bare ZrO$_{2}$($\bar{1}$11) (monoclinic), reaction Ti(OiPr)4 → Ti(OiPr)3* + OiPr* (dissociative adsorption), cell area 1.33 nm² | r²SCAN+rVV10 | Ti–O interatomic distance for the new bond in the product structure 2.13 Å | O–Zr interatomic distance for the new bond in the product structure 1.98 Å